{"formula": "D023 Cu3Zn", "sg": "I4/mmm", "xc": "DFT (r2SCAN)", "field gradient Vzz (Zn) [×10²¹ V/m²]": 0.01}
{"formula": "tetragonal Ge3LaNi2", "sg": "I4/mmm", "xc": "DFT (r2SCAN)", "field gradient Vzz (La) [×10²¹ V/m²]": 2.47, "field gradient's asymmetry (La)": 0.00, "quadrupole coupling size (La) [MHz]": 12.3, "highest NQR line (La) [MHz]": 2.64}